DFT results

| Crystal | Space group | Functional | Average QTAIM charge of Ta [e] | Average QTAIM charge of Cr [e] | Average QTAIM charge of Ru [e] |
|---|---|---|---|---|---|
| Ta6Cr5Ru | Immm | DFT (r2SCAN) | 0.48 | -0.26 | -1.60 |